Calculated properties

An Au substitutional on Hf (Au_Hf) in baddeleyite-type HfO2 (net spin 1 μB at charge -4 and 0 μB at charge -5) was studied in hybrid DFT (HSE06) (remark: it has rearranged away from the named sites; one charge is never the lowest (negative U); an unsure charge correction; the host also self-traps holes; such barriers missed their lab check, and real ones can be far lower), where its hole capture barrier from Marcus theory (initial charge state -5) equals 1.62 eV.